Calculated properties

Compound, Space group, Case, Functional, Remark, Maximum S²σ/τ at room temperature [×10¹⁰ W/(m K² s)], Maximum S²σ/τ at 600 K [×10¹⁰ W/(m K² s)], Maximum S²σ/τ at 900 K [×10¹⁰ W/(m K² s)]
Sc3IrC4, C2/m, n-type carriers, r2SCAN + spin-orbit coupling, "The undoped crystal's own electrons and holes change the coefficient by 10 μV/K or more up to 10²¹ per cm³ at 300 K, up to 10²¹ at 600 K and up to 10²¹ at 900 K, and the second set's often at heavier doping and lower temperature too. Those values, of which some even have their sign reversed, hang on the overlap, and on giving electrons and holes the same relaxation time. r2SCAN can close a real gap", 2.6, 1.9, 0.38